Calculated properties

DFT (LDA) gives the point defect Bi_Se (site 3 of 4) in 4H(a)-tantalum(IV) selenide (substituted fraction x = 1/24) a density of states within about 0.4 eV of the Fermi level of 0.695 states/eV per atom.
WC gives a (10-10) film of Ti2Sn (about 8 Å thick, with Si for the outermost Sn) a density of states within about 0.2 eV of the Fermi level of 1.300 states/eV per atom, a spin polarisation near the Fermi level of 0.27 % and a largest spin moment on one atom of 0.397 μB.
DFT-r2SCAN gives Ag₃Pt₂Y₃ (No. 189) a volume of 21.8 Å³ per atom.
DFT-r2SCAN gives Sn₂Ag₂Au₃(110) surface (No. 12) (film 7.6 angstroms in thickness) (remark: doubtful: the cells may differ in a second way, such as a distortion that only some of them made, so their differences needn't come from the stated change) a density of states within about 0.2 eV of the Fermi level of 0.297 states/eV per atom.
DFT-r2SCAN predicts that ZnRh₂Ir(100) surface (No. 139) (film 3.8 angstroms in thickness) has a mean distance to the nearest neighbour of 2.547 Å, a distance between the film's outermost nuclei of 2.621 Å and a shortest distance between two atoms of 2.521 Å.
HISS gives In7FeSe8 (Cm) (far pair) a net spin moment of the cell of 8 μB and a largest spin moment on one atom of 3.730 μB.
DFT-HSE06 gives Pd₇Sc₃(100) surface (No. 12) (film 7.0 angstroms in thickness) a computed band gap of 0.00 eV.
DFT-PBEsol gives BeRbF₃(001) surface (No. 19) (film 18.8 angstroms in thickness) a surface energy of 0.14 J/m².
DFT-r2SCAN gives the neutral point defect Vac_Mg in Rh₄Zr₃Mg (No. 166) (32 atoms/cell) a mean outward shift of the defect site's first shell of neighbours of 0.000 Å and a largest shift of a host atom of 0.079 Å.
HSE06+D3(BJ) gives NbZrHf₂S₈ (No. 6) a computed band gap of 0.00 eV.
HISS gives Y₆SbTe₃S₂(010) surface (No. 12) (film 18.5 angstroms in thickness) (remark: doubtful: it includes the strain energy of another functional's geometry) a surface energy of 0.96 J/m².
DFT-r2SCAN predicts that the point defect Se_Te (site 2 of 2) in palladium ditelluride (No. 62) (substituted fraction x = 1/16) has a density of states within about 0.4 eV of the Fermi level of 0.431 states/eV per atom.
SevenNet-0+D3(BJ) (machine-learned potential) gives CdKFBr₂ (No. 11) a bulk modulus of 15 GPa.
HSEsol predicts that ordered Si₀.₅Ge₀.₅(100) surface (No. 58) (d_slab = 11.1 Å, hydrogen termination) has a computed band gap of 1.76 eV. When Si0.5Ge0.5 (alloy, amorphous) is measured, the optical gap is 1.43 eV (film, hydrogenated a-Si,Ge:H, about 50 at.% Ge, magnetron sputtered, Tauc plot).
PBEsol+D3(BJ) predicts that a free-standing 2D crystal of SnTeS₄ (No. 10) (1L) has a computed band gap of 0.76 eV.
DFT-r2SCAN gives the (001) surface of CuTeSe (P213) (12.6 Å film) a work function of 4.97 eV.